DFT results

Sc3SiS2 (space group C2/m)
functional: r²SCAN
total magnetic moment per atom: 0.00 μB per atom

chalcopyrite BeSnAs2
functional: evGW0 from r2SCAN
minimum direct band gap (evGW0): 1.76 eV